Crystal; Space group; Theory; Remark; E_mix (ref. RuCo4Ag3 and RuNi4Ag3, both Cm) [meV per atom]
Ru2Co3Ni5Ag6; P1; HSE06 hybrid DFT; doubtful: it includes the strain energy of another functional's geometry; -6.878